Simulation summary

- amorphous-phase HfSiO₄, reaction Hf-O + NH3 → Hf-NH2 + H-O of one molecule with one Hf-O bond, molecule adsorbed but not yet reacted at one 2.16 Å bond chosen as representative, with 7 O around the target Hf and 3 Hf around the leaving O, at 90° and 147° to the bond: r2SCAN+rVV10 (remark: a learned potential made the glass; other bonds change too) distance from the attacked Hf to the leaving O 2.17 Å, distance from the attacked Hf to the molecule's N 4.52 Å, distance from the molecule's N to the transferred H 1.04 Å, distance from the leaving O to the transferred H 3.76 Å
- amorphous-phase HfO₂, reaction Hf-O + H2 → Hf-H + H-O of one molecule with one Hf-O bond, before reaction, molecule adjacent to a single bond of length 1.92 Å selected for low TS energy, target Hf bound to 7 O, departing O bound to 2 Hf with a bond angle of 113°: r2SCAN+rVV10 (remark: a learned potential made the glass) distance from the attacked Hf to the leaving O 1.93 Å, distance from the attacked Hf to the molecule's attacking H 2.79 Å, distance from the molecule's attacking H to the transferred H 0.76 Å, distance from the leaving O to the transferred H 2.93 Å